First-principles data

compound & system & functional & remark & result \\
\hline
non-crystalline Ga-Zn oxide of metal composition Ga:Zn = 1:2 & O atom (bonded to 1 Ga and 2 Zn; to 1 Ga and 3 Zn without the defect; 3.39 Å from the defect) at an O vacancy with one H 3.9 Å away (charge -1; as H on metal; the missing O was bonded to 1 Ga and 3 Zn; the metals nearest to the vacant site are Zn at 1.5 Å, Zn at 1.6 Å, Zn at 1.8 Å, Zn at 2.0 Å and Zn at 3.3 Å) & r²SCAN & such values missed their lab check; a learned potential made the glass; metals trap two of the electrons, and in HSE06 such forms are almost never as stable as charge +1 & ¹⁷O NMR quadrupolar coupling parameter C_Q 4.88 MHz; quadrupolar asymmetry parameter ηQ 0.17 \\
Si & nitrogen–oxygen complex (N_Si–O_i), net spin 1 μB at charge 0 and 0 μB at charge -1 & HISS & such values missed their lab check & relaxation energy in charge state 0, from the equilibrium geometry of charge state -1 0.30 eV; mean number of phonons emitted (Huang–Rhys factor) on relaxing in charge state 0 from the charge -1 geometry 13; effective vibrational energy ħΩ of the charge 0 state along the 0/-1 configuration coordinate 24 meV; relaxation energy in charge state -1, from the equilibrium geometry of charge state 0 0.21 eV; mean number of phonons emitted (Huang–Rhys factor) on relaxing in charge state -1 from the charge 0 geometry 9.5; effective vibrational energy ħΩ of the charge -1 state along the 0/-1 configuration coordinate 22 meV \\
Li impurity at the Sigma 3 (111) symmetric tilt boundary about [1-10] in bcc Mo & most stable interstitial site, one solute atom per 0.69 nm² & r²SCAN & this method missed its lab check & segregation energy ΔE_seg from a bulk Mo substitutional site (negative if bound) -0.58 eV \\
AlN(10-10) with 1 ML OH atop surface Al and 1 ML H atop surface N (one per site) & band of the O-H stretch of OH bonded to Al (one mode per cell) at the reacting site after the step O-H* + MoO2Cl2 → O-MoO2Cl* + HCl, 0.9 nm² cell & GGA-PBEsol & not checked against measurements; the product may have lower forms; rough, from few k-points & sum of the two in-plane components of the infrared intensity per cell 58 km/mol \\